DFT results

formula, space group, system, functional, remark, result
NbSi2, P6222, "dissolved Li, rich limits set by the pure elements or spontaneous vacancies, ignoring other compounds", RPBE on r2SCAN geometries, not checked against measurements, "Q_int (equilibrium, Nb-rich, from the most stable site) 3.13 eV; Q_int (equilibrium, Si-rich, from the most stable site) 2.62 eV"
WC, P-6m2, "Be impurity, element-rich limits at μi = μi(pure element) or where a vacancy formation energy reaches zero, other compounds neglected", r2SCAN, not checked against measurements, "Q_int (equilibrium, W-rich, from the most stable site) 5.53 eV; Q_int (equilibrium, C-rich, from the most stable site) 5.53 eV"
CoSi2, Fm-3m, "Cr impurity, element-rich limits at μi = μi(pure element) or where a vacancy formation energy reaches zero, other compounds neglected", r2SCAN, not checked against measurements, "Q_int (equilibrium, Co-rich, from the most stable site) 3.22 eV; Q_int (equilibrium, Si-rich, from the most stable site) 3.22 eV"
MoP, P-6m2, "Au impurity, element-rich limits at μi = μi(pure element) or where a vacancy formation energy reaches zero, other compounds neglected", RPBE on r2SCAN geometries, not checked against measurements, "Q_int (equilibrium, Mo-rich, from the most stable site) 6.04 eV; Q_int (equilibrium, P-rich, from the most stable site) 5.92 eV"
HfB2, P6/mmm, "V impurity, element-rich limits at μi = μi(pure element) or where a vacancy formation energy reaches zero, other compounds neglected", r2SCAN, not checked against measurements; may not be converged with the cell's size; this route is in doubt, "Q_int (equilibrium, Hf-rich, from the most stable site) 10.69 eV; Q_int (equilibrium, B-rich, from the most stable site) 13.90 eV"
TiSi, Pnma, "Fe impurity, element-rich limits at μi = μi(pure element) or where a vacancy formation energy reaches zero, other compounds neglected", PBEsol on r2SCAN geometries, not checked against measurements, "Q_int (equilibrium, Ti-rich, from the most stable site) 3.54 eV; Q_int (equilibrium, Si-rich, from the most stable site) 3.00 eV"
NbN, P-6m2, "Cr impurity, element-rich limits at μi = μi(pure element) or where a vacancy formation energy reaches zero, other compounds neglected", PBEsol on r2SCAN geometries, not checked against measurements, "Q_int (equilibrium, Nb-rich, from the most stable site) 8.63 eV; Q_int (equilibrium, N-rich, from the most stable site) 11.29 eV"
ZrSi2, Cmcm, "Be impurity, element-rich limits at μi = μi(pure element) or where a vacancy formation energy reaches zero, other compounds neglected", r2SCAN, not checked against measurements, "Q_int (equilibrium, Zr-rich, from the most stable site) 3.99 eV; Q_int (equilibrium, Si-rich, from the most stable site) 3.19 eV"
Ta2C, P-3m1, "Os impurity, element-rich limits at μi = μi(pure element) or where a vacancy formation energy reaches zero, other compounds neglected", PBEsol on r2SCAN geometries, "not checked against measurements; a lower, disordered structure isn't counted; this route is in doubt", "Q_int (equilibrium, Ta-rich, from the most stable site) 7.94 eV; Q_int (equilibrium, C-rich, from the most stable site) 8.94 eV"
Ti5Si3, P63/mcm, "In impurity, element-rich limits at μi = μi(pure element) or where a vacancy formation energy reaches zero, other compounds neglected", RPBE on r2SCAN geometries, not checked against measurements; this route is in doubt, "Q_int (equilibrium, Ti-rich, from the most stable site) 3.81 eV; Q_int (equilibrium, Si-rich, from the most stable site) 3.43 eV"
RuSi, Pm-3m, "Ge impurity, element-rich limits at μi = μi(pure element) or where a vacancy formation energy reaches zero, other compounds neglected", optB86b-vdW on r2SCAN geometries, not checked against measurements, "Q_int (equilibrium, Ru-rich, from the most stable site) 7.51 eV; Q_int (equilibrium, Si-rich, from the most stable site) 6.91 eV"
HfN, Fm-3m, "V impurity, element-rich limits at μi = μi(pure element) or where a vacancy formation energy reaches zero, other compounds neglected", RPBE on r2SCAN geometries, not checked against measurements, "Q_int (equilibrium, Hf-rich, from the most stable site) 8.03 eV; Q_int (equilibrium, N-rich, from the most stable site) 8.80 eV"